First-principles data

Task: estimate the r²SCAN result for the (010) surface of In2Ga3AsSb4 in Imm2 (4.4 Å film).
Answer: theoretical smallest direct gap 0.709 eV

Task: estimate the LDA result for the (110) surface of cubic SnTe2 (tin ditelluride) in Pa-3 (5.3 Å film).
Answer: theoretical smallest direct gap 0.895 eV

Q: What does vdW-DF-cx give for the (100) surface of CdZnO2 in Pna21 (11.8 Å film)?
A: The theoretical smallest direct gap is 0.541 eV.

Task: estimate the HSE03 result for the (11-20) surface of rhombohedral ordered Mg0.25Cd0.75S0.5Se0.5 in R3m (8.4 Å film).
Answer: theoretical smallest direct gap 2.479 eV

Q: What does HSE12s give for the (001) surface of monoclinic Li4SeO5 in C2/c (11.6 Å film)?
A: The theoretical smallest direct gap is 5.462 eV.

Q: What does HISS give for monoclinic KCuH2 in C2/m?
A: The theoretical smallest direct gap is 3.037 eV.

Task: estimate the HSE06 result for the (010) surface of SrMgH4 in Cmc21 (19.9 Å film).
Answer: theoretical smallest direct gap 4.105 eV

Q: What does HSE06 give for Cd4ZnSTe4 in Imm2?
A: The theoretical smallest direct gap is 1.552 eV and the hole mass (harmonic mean over directions) is 0.256 m_e.

Task: estimate the HISS result for the (110) surface of orthorhombic Y2CuO4 in Cmce (9.8 Å film).
Answer: theoretical smallest direct gap 1.180 eV

Task: estimate the r2SCAN+rVV10 result for the (010) surface of orthorhombic InAl2AsSb2 in Imm2 (12.9 Å film).
Answer: theoretical smallest direct gap 1.408 eV

Task: estimate the HSEsol result for the (001) surface of HgP2 in P43212 (9.8 Å film).
Answer: theoretical smallest direct gap 2.016 eV

Task: estimate the HSE06 result for the (11-20) surface of hexagonal CaZnGe in P6_3/mmc (4.2 Å film).
Answer: theoretical smallest direct gap 0.266 eV